We ran MS2 on cubic CaTiO3 (space group Pm-3m) and found that its mean electron mass is 0.58 m_e. We ran TPSS on Mg5 O7 Zn2 (space group C2/m) and found that its mean electron mass is 0.29 m_e. When Ga1 In2 Se3 (space group C2/m) is calculated with LDA, the mean electron mass is 0.17 m_e. When Al1 O6 Pb2 Ta1 (space group P4/mmm) is calculated with rev-vdW-DF2 (remark: doubtful), the mean electron mass is 0.43 m_e. We ran PBE on Al6 N5 P1 (space group Cm) (-3% biaxial (001) strain at constant perpendicular cell length) and found that its mean electron mass is 0.29 m_e. We ran r²SCAN on Al1 Ga4 N6 Sc1 (space group P3m1) and found that its mean electron mass is 0.22 m_e. When MgAl2SiO6 (space group P-3m1) (-1.5% biaxial strain in the (0001) plane) is calculated with LDA (VWN), the mean electron mass is 0.47 m_e. We ran PBE+D3 on ordered Rb0.5Na0.5PbCl3 (space group P4/mmm) (at 6 gigapascals) and found that its mean electron mass is 0.44 m_e.